- EuPd5 (F-43m, #216): r²SCAN D(E) averaged from about 0.2 eV below to about 0.2 eV above EF 1.217 states/eV per atom, spin polarisation near the Fermi level 43.41 %, G_Hill 42.21 GPa, E_VRH 114.2 GPa, elastic stiffness coefficient c11 175.5 GPa, elastic stiffness coefficient c12 107.1 GPa
- Cr2Co3 (I4/mmm, #139): MS-PBEl D(E) averaged from about 0.2 eV below to about 0.2 eV above EF 0.822 states/eV per atom
- InB3N3P (Amm2), at 6 GPa: GGA-PBEsol D(E) averaged from about 0.2 eV below to about 0.2 eV above EF 0.322 states/eV per atom
- Ti2VSi3 (Amm2), +0.5% biaxial strain in the (010) plane: LDA D(E) averaged from about 0.2 eV below to about 0.2 eV above EF 0.632 states/eV per atom, strain-induced change in total energy 0.416 meV/atom, mean in-plane stress σ∥ (positive = tensile) 1.098 GPa
- MnAu2Sn (Fm-3m, #225), -1.5% uniaxial strain parallel to [111]: GGA-PBEsol D(E) averaged from about 0.2 eV below to about 0.2 eV above EF 0.319 states/eV per atom, mean Fermi velocity ⟨vF⟩ 7.676 10⁵ m/s, spin polarisation near the Fermi level -35.50 %, max. atomic spin moment ms 3.892 μ_B, magnetocrystalline anisotropy per atom (positive favours an easy axis over an easy plane) -0.045 meV/atom, magnetocrystalline anisotropy energy per unit volume (positive values favor an easy axis) -0.401 MJ/m³
- Mo5Ru3Ni2 (Cm), at 7.5 GPa: GGA-PBEsol D(E) averaged from about 0.2 eV below to about 0.2 eV above EF 0.923 states/eV per atom
- FeCo2Pt3 (Cm, #8): optB88-vdW D(E) averaged from about 0.2 eV below to about 0.2 eV above EF 1.050 states/eV per atom, spin polarisation near the Fermi level -52.32 %, max. atomic spin moment ms 2.743 μ_B
- Ni2AlB2 (Cmmm): GGA-PBEsol D(E) averaged from about 0.2 eV below to about 0.2 eV above EF 0.238 states/eV per atom
- MnCo3Pd2Ni2 (P-4m2, #115): LDA D(E) averaged from about 0.2 eV below to about 0.2 eV above EF 1.104 states/eV per atom, spin polarisation near the Fermi level -32.57 %, G_Hill 98.49 GPa, E_VRH 256.6 GPa, elastic stiffness coefficient c11 296.3 GPa, elastic stiffness coefficient c12 183.9 GPa
- Fe3CoMn2 (C2/m, #12): GGA-PBEsol (remark: doubtful) D(E) averaged from about 0.2 eV below to about 0.2 eV above EF 1.266 states/eV per atom, spin polarisation near the Fermi level 0.87 %, max. atomic spin moment ms 1.531 μ_B
- Cu5Ni3 (Cmmm, #65): LDA D(E) averaged from about 0.2 eV below to about 0.2 eV above EF 0.935 states/eV per atom
- Sr2HfPbSe6 (P4mm): LDA D(E) averaged from about 0.2 eV below to about 0.2 eV above EF 0.471 states/eV per atom
- tungsten: SCAN+rVV10 D(E) averaged from about 0.2 eV below to about 0.2 eV above EF 0.422 states/eV per atom, mean Fermi velocity ⟨vF⟩ 8.743 10⁵ m/s
- PtCuAl3 (Imm2, #44): r²SCAN D(E) averaged from about 0.2 eV below to about 0.2 eV above EF 0.234 states/eV per atom
- WRuCu (I4mm, #107), -2% isotropic strain within the (110) plane: GGA-PBEsol D(E) averaged from about 0.2 eV below to about 0.2 eV above EF 0.934 states/eV per atom, mean Fermi velocity ⟨vF⟩ 2.271 10⁵ m/s, strain-induced change in total energy 21.02 meV/atom, mean in-plane stress σ∥ (positive = tensile) -12.71 GPa
- MgScAu (P-62m, #189): LDA D(E) averaged from about 0.2 eV below to about 0.2 eV above EF 0.922 states/eV per atom
- Al3Te2Se2 (C2/m, #12), +0.75% isotropic strain within the (100) plane: WC D(E) averaged from about 0.2 eV below to about 0.2 eV above EF 0.219 states/eV per atom, strain-induced change in total energy 0.966 meV/atom, mean in-plane stress σ∥ (positive = tensile) 0.807 GPa
- Ca2Ni2Cu (Immm, #71): LDA D(E) averaged from about 0.2 eV below to about 0.2 eV above EF 0.483 states/eV per atom
- Ti2W3Ni (C2, #5), under 8 GPa pressure: LDA D(E) averaged from about 0.2 eV below to about 0.2 eV above EF 0.984 states/eV per atom
- TiCoCu (I4mm), at 5 GPa: TM D(E) averaged from about 0.2 eV below to about 0.2 eV above EF 0.696 states/eV per atom, mean Fermi velocity ⟨vF⟩ 2.291 10⁵ m/s, spin polarisation near the Fermi level -43.02 %, max. atomic spin moment ms 0.845 μ_B
- In2WBr6 (Fm-3m): r²SCAN D(E) averaged from about 0.2 eV below to about 0.2 eV above EF 1.098 states/eV per atom
- CaLaSe2 (P4/mmm, #123), -1.5% isotropic strain within the (001) plane: r²SCAN+SOC D(E) averaged from about 0.2 eV below to about 0.2 eV above EF 0.332 states/eV per atom, mean Fermi velocity ⟨vF⟩ 7.258 10⁵ m/s, strain-induced change in total energy 6.742 meV/atom, mean in-plane stress σ∥ (positive = tensile) -2.727 GPa
- ScZr2In3 (Cmmm, #65), -3.6% isotropic strain within the (010) plane: r²SCAN-L D(E) averaged from about 0.2 eV below to about 0.2 eV above EF 0.786 states/eV per atom
- cubic BaNbO3, -0.5% isotropic strain within the (111) plane: SCAN+rVV10 D(E) averaged from about 0.2 eV below to about 0.2 eV above EF 0.247 states/eV per atom, strain-induced change in total energy 0.751 meV/atom, mean in-plane stress σ∥ (positive = tensile) -1.608 GPa
- Co3Si (P63/mmc, #194), +3% uniaxial strain parallel to [1-100]: HSE D(E) averaged from about 0.2 eV below to about 0.2 eV above EF 0.484 states/eV per atom, strain-induced change in total energy 10.70 meV/atom, uniaxial stress (tension positive) 11.17 GPa
- NbW6Al (P4/mmm, #123), +2.4% isotropic strain within the (001) plane: GGA-PBEsol D(E) averaged from about 0.2 eV below to about 0.2 eV above EF 0.796 states/eV per atom, strain-induced change in total energy 19.52 meV/atom, mean in-plane stress σ∥ (positive = tensile) 8.236 GPa
- SrYMg4Pt2 (Amm2, #38): r²SCAN+SOC D(E) averaged from about 0.2 eV below to about 0.2 eV above EF 0.540 states/eV per atom
- TiIr2Ga (I4/mmm, #139), -3% axial strain along [001] at fixed cross-section: GGA-PBEsol D(E) averaged from about 0.2 eV below to about 0.2 eV above EF 0.243 states/eV per atom, mean Fermi velocity ⟨vF⟩ 7.170 10⁵ m/s, strain-induced change in total energy 15.55 meV/atom, uniaxial stress (tension positive) -12.23 GPa
- CdAl8 (I4/mmm, #139): GGA-PBEsol (remark: doubtful) D(E) averaged from about 0.2 eV below to about 0.2 eV above EF 0.336 states/eV per atom
- ZrNi2Si2 (I4/mmm, #139): GGA-PBEsol D(E) averaged from about 0.2 eV below to about 0.2 eV above EF 0.592 states/eV per atom
- Zr3MoC4 (R-3m, #166): HSE03 D(E) averaged from about 0.2 eV below to about 0.2 eV above EF 0.190 states/eV per atom
- infinite-layer CaCuO2: LDA (VWN) D(E) averaged from about 0.2 eV below to about 0.2 eV above EF 0.178 states/eV per atom, mean Fermi velocity ⟨vF⟩ 6.635 10⁵ m/s